{"compound": "a-SiO2 with a surface OH coverage of 4.1 per nm²", "system": "HfCl4 adsorbed on a full inhibitor layer of 2,2,6,6-tetramethyl-3,5-heptanedione (enol) (bound by Hthd + OH* → C11H19O2* + H2O; 1.4 per nm²), 1.45 nm² supercell", "method": "optB88-vdW//r2SCAN+rVV10", "remark": "not checked against measurements; one patch of a glass that a learned potential made; the reference layer relaxed to a lower form; the slab has a lower form", "molecular E_ads, negative for exothermic adsorption [eV]": -1.10}
{"compound": "amorphous Si3N4 with surface densities of 4.3 NH2 and 4.3 NH per nm²", "system": "methoxytrimethylsilane adsorbed, 1.16 nm² supercell", "method": "r2SCAN+rVV10", "remark": "not checked against measurements; one patch of a glass that a learned potential made; the slab has a lower form", "molecular E_ads, negative for exothermic adsorption [eV]": -0.72}